LAK on r2SCAN geometries gives a Ga atom (neighbours O at 1.79, 1.82, 1.88 and 1.90 Å; nearest metal In at 2.96 Å; 3.01 Å from the defect) at interstitial H (charge +1; as a hydroxyl; nearest metals In at 2.6 Å, Ga at 2.6 Å, In at 3.0 Å, Ga at 3.0 Å and Zn at 3.5 Å) in amorphous InGaZnO4 of low density (5.53 g/cm³) (remark: such values missed their lab check; a learned potential made the glass; includes a lasting rearrangement of the glass) a quadrupole coupling C_Q of ⁷¹Ga of 22.2 MHz and a field-gradient asymmetry η of 0.51.